B3LYP-D4/C-PCM with 12 explicit outer waters gives [In(C<sub>2</sub>H<sub>4</sub>NO<sub>2</sub>)<sub>3</sub>]⁰(aq) (octahedral, singlet, ligand bound by 3 amine N and 3 carboxyl O; ligand, in any protonation state: glycinate) a mean In–O_carboxyl distance of 2.228 Å, an average bond distance between In and the amine N of the ligand of 2.244 Å, a number of hydrogen bonds accepted from the solute by outer-shell water molecules of 6 and a n<sub>HB</sub> accepted from outer-shell waters of 6.